RPBE//r²SCAN+rVV10 predicts that the reaction 1/2 N2(g) → N(surface) on N-covered Rh(100) at a coverage of 10.5 N atoms/nm², starting from the clean surface (1.15 nm² cell) (remark: r2SCAN+rVV10 missed its lab check; a rebuilt layer, which a real surface needn't reach; r2SCAN+rVV10's magnetism here may be an artefact) has a mean reaction energy (from zero up to this coverage) of 0.34 eV and a mean reaction energy (from 7.0 per nm² up to this coverage) of 1.18 eV. r2SCAN meta-GGA gives N on O's site next to Sc on Hf's site in monoclinic HfO2 in P21/c (in its lowest form at each charge) (remark: the supercell may bias an open shell's anisotropy; not checked against measurements) a lowest principal value of the elastic dipole (positive if it expands the crystal) (charge +1, Fermi level at the valence band top) of -0.4 eV, a middle principal value of the elastic dipole (positive if it expands the crystal) (charge +1, Fermi level at the valence band top) of 1.4 eV and a highest principal value of the elastic dipole (positive if it expands the crystal) (charge +1, Fermi level at the valence band top) of 7.5 eV. DD-r²SCAN gives ruthenium incorporated on the cadmium sublattice in zinc-blende CdTe in F-43m, no. 216 (net spin 4 μB at charge 0 and 3 μB at charge -1) (remark: such values missed their lab check) an emission width at 0 K (electron capture at charge 0) of 0.11 eV and an emission width at 0 K (hole capture at charge -1) of 0.10 eV. LAK on r²SCAN geometries gives an O atom (bonded to 3 Ga; 3.74 Å from the defect) at interstitial H (charge +1; as a hydroxyl; nearest metals Ga at 2.4 Å, Ga at 2.5 Å, Ga at 2.7 Å, Ga at 3.0 Å and Ga at 3.5 Å) in Ga2O3 in the amorphous state (remark: such values missed their lab check; a learned potential made the glass; includes a lasting rearrangement of the glass) a quadrupole coupling C_Q of ¹⁷O of 2.61 MHz. r2SCAN meta-GGA predicts that phosphorus substituting for silicon at the (211) twin boundary in C11b MoSi2 (one solute atom per 0.85 nm²) (remark: not checked against measurements) has a segregation energy from a substitutional site in bulk MoSi2 (negative if bound) (most stable site) of -0.35 eV. HSE06 hybrid DFT predicts that Sc on B's site in zinc-blende BP in F-43m (with the pure elements as reservoirs) (remark: a hybrid suits this metal reservoir poorly; not checked against measurements) has a formation energy with Fermi level in mid gap of 3.93 eV, a most stable charge with Fermi level in mid gap of 0.00 e, a formation energy with Fermi level at valence band top (charge +1) of 3.46 eV and a formation energy with Fermi level at valence band top (charge 0) of 3.93 eV. r2SCAN meta-GGA gives an O atom (bonded to 3 In and 1 Zn; 3.34 Å from the defect) at an O vacancy with one H 2.6 Å away (charge -1; as H on metal; the missing O was bonded to 3 In; the metals nearest to the vacant site are In at 1.5 Å, In at 2.0 Å, In at 2.3 Å, Ga at 3.1 Å and Zn at 3.2 Å) in amorphous In-Ga-Zn oxide (In:Ga:Zn = 2:3:1) (remark: not checked against measurements; a learned potential made the glass; metals trap two of the electrons, and in HSE06 such forms are almost never as stable as charge +1; without the cell's charged background, about 0.2 eV higher per unit of positive charge; with the core hole its sign may differ) an initial-state O 1s binding-energy shift (relative to its element's mean in the defect-free film) of -0.04 eV and an initial-state O 1s binding-energy shift (relative to the same atom without the defect) of -0.10 eV. rev-vdW-DF2 predicts that the band of the C-H stretch of CH3 bonded to O (the 2nd highest in wavenumber of 3 such; one mode per cell) at the reacting site before the step OMe* + H* → MeOH (earlier: MeOH dissociates at a bond to H) on clean Ir(111) (1.0 nm² cell) (remark: such values missed their lab check in r2SCAN+rVV10) has a harmonic wavenumber of 2778 cm-1. HSE06 ΔSCF gives an In atom (bonded to 5 O at 1.98 to 2.42 Å; 4.8 Å from the defect's centre; 0.6 Å into the amorphous SiO2 from the interface) at an O vacancy with added S (charge +6; 2.8 Å into the amorphous InGaZnO4 from the interface) in a stack of amorphous SiO2 on amorphous InGaZnO4 (remark: atoms' shifts narrowly missed their lab check; one small model of the interface; includes a wider rearrangement of the stack; an unsure alignment; atoms move off their sites; the passivant doesn't stay bonded at the defect) a core-level In 3d binding-energy shift (relative to the same atom without the defect) of 1.31 eV. r2SCAN meta-GGA predicts that an O atom (bonded to 2 Ga and 1 Zn; to 2 Ga and 2 Zn without the defect; 3.72 Å from the defect) at an O vacancy (charge +2; the missing O was bonded to 2 Ga and 1 Zn; nearest metals Zn at 2.4 Å, Ga at 2.5 Å, Ga at 2.8 Å, Ga at 2.9 Å and Zn at 3.3 Å) in Ga-Zn-O in the amorphous phase (Ga:Zn at. ratio 2:1) (remark: not checked against measurements; a learned potential made the glass; without the cell's charged background, about 0.2 eV higher per unit of positive charge; with the core hole its sign may differ) has an initial-state O 1s binding-energy shift (relative to its element's mean in the defect-free film) of 0.67 eV and an initial-state O 1s binding-energy shift (relative to the same atom without the defect) of 0.39 eV. rev-vdW-DF2 gives CH3OH adsorbed on the (131) surface of C54-phase TiSi2 with mixed Si/Ti termination (lattice parameters a < b < c) a zero-point energy change on adsorption of 0.05 eV, a net Bader charge on the adsorbate of 0.00 e, a work function change on adsorption (one adsorbate per 1.11 nm²) of -0.71 eV and a highest harmonic wavenumber of the adsorbate of 3523 cm-1. HISS predicts that B on N's site in BN in F-43m (net spin 2 μB at charge 0 and 1 μB at charge -1) (remark: the spin is unsure) has a mass-weighted displacement ΔQ between the charge states (0/-1) of 0.67 amu^½ Å and a largest displacement of an atom between the charge states (0/-1) of 0.10 Å.